Computed values

[rev-vdW-DF2//r2SCAN+rVV10] OH-terminated disordered RuO2 layer on Ru(0001) at 3.8 OH/nm², modelling native ruthenium oxide, reaction Ru(acac)3 → C15H20O6Ru* + H* (by C-H scission; Ru(acac)3 = tris(acetylacetonato)ruthenium), supercell area of 1.57 nm² (remark: r2SCAN+rVV10 missed its lab check on barriers; its electronic state is in doubt; one patch of a glass that a learned potential made): reaction barrier from the adsorbed state = 1.18 eV, transition-state energy relative to the separated reactants = -0.23 eV
[r2SCAN+rVV10] amorphous MoO3 with 4.1 OH per nm² (a model of molybdenum's native oxide), carrying the product of O-H* + Ru(tmm)(CO)3 → O-Ru(CO)3(tmm·H)*, reaction Ru(CO)3(tmm·H)* + H2 → Ru(CO)2(tmm·H)(H2)* + CO, supercell area of 1.46 nm² (remark: not checked against measurements; one patch of a glass that a learned potential made; the ligand could probably leave far faster unaided): reaction barrier from the adsorbed state = 1.64 eV, transition-state energy relative to the separated reactants = 1.40 eV
[optB88-vdW//r2SCAN+rVV10] hydroxylated monoclinic ZrO2(-111), with 4.5 bridging OH per nm², carrying the product of Ru(dmbd)(CO)3 → Ru(dmbd)(CO)2* + CO, reaction Ru(dmbd)(CO)2* + H2 → RuH(CO)2(dmbd·H)*, supercell area of 1.33 nm² (remark: not checked against measurements; an unconfirmed saddle): reaction barrier from the adsorbed state = 1.40 eV, transition-state energy relative to the separated reactants = 1.20 eV
[r2SCAN+rVV10] Ru(0001) (clean surface), reaction Mn(EtCp)2 → Mn(EtCp)* + EtCp* (Mn(EtCp)2 = bis(ethylcyclopentadienyl)manganese), supercell area of 1.01 nm² (remark: this method missed its lab check on barriers; crowded by its periodic images; from a constrained structure, not a true saddle; the adsorbed molecule has a nearly broken bond): reaction barrier from the adsorbed state = 0.68 eV